Computed values

HSE run on monoclinic HfO2(001) film on an amorphous SiO2 substrate, Hf atom (bonded to 6 O at 2.04 to 2.31 Å; 2.0 Å from the defect's centre; 3.9 Å into the monoclinic HfO2 from the interface) at an O vacancy (charge -2; 2.5 Å into the monoclinic HfO2 from the interface) in a stack (remark: one small model of the interface) finished: intrinsic-atomic-orbital (IAO) charge of Hf (ground state) = 1.06 e
HSE run on amorphous HfO2 film on amorphous InGaZnO4, added Hf atom (bonded to 6 O at 1.95 to 2.24 Å; 2.9 Å into the amorphous InGaZnO4 from the interface) at Hf on Ga's site with added H (charge +2; 2.3 Å into the amorphous InGaZnO4 from the interface) in a stack (remark: one small model of the interface; includes a wider rearrangement of the stack) finished: intrinsic-atomic-orbital (IAO) charge of Hf (ground state) = 1.55 e